- C11H8N2S (space group P21, no. 4): r2SCAN+SOC valence spin splitting 0.00 meV, conduction spin splitting 0.00 meV
- Tm3Pd4Ge4 (space group Immm, no. 71): r²SCAN absorption of a small sphere in water (400 to 700 nm) 13 μm²/μm³, absorption of a small sphere in water (700 to 1350 nm) 6.0 μm²/μm³